First-principles data

An O atom (bonded to 4 Zn; 1.92 Å from the defect) at interstitial H (charge +1; as a hydroxyl; nearest metals Zn at 2.3 Å, Zn at 2.3 Å, Zn at 2.5 Å, Zn at 2.6 Å and Zn at 2.6 Å) in amorphous Ga-Zn oxide (Ga:Zn = 1:5) was studied in r2SCAN (remark: not checked against measurements; a learned potential made the glass; without the cell's charged background, about 0.2 eV higher per unit of positive charge; with the core hole its sign may differ), where its O 1s binding energy shift without final-state effects, relative to the O average in the defect-free film equals 0.37 eV and its change in the atom's initial-state O 1s binding energy on introducing the defect equals 0.29 eV.
An O atom (bonded to 3 In and 1 Zn; 2.87 Å from the defect) at an O vacancy (charge 0; the missing O was bonded to 2 Ga and 1 Zn; nearest metals Ga at 1.3 Å, Zn at 1.9 Å, Ga at 2.7 Å, Zn at 2.8 Å and In at 3.4 Å) in amorphous In-Ga-Zn oxide (In:Ga:Zn = 2:1:2) was studied in r2SCAN (remark: not checked against measurements; a learned potential made the glass; includes a lasting rearrangement of the glass; with the core hole its sign may differ), where its O 1s binding energy shift without final-state effects, relative to the O average in the defect-free film equals -0.08 eV and its change in the atom's initial-state O 1s binding energy on introducing the defect equals 0.07 eV.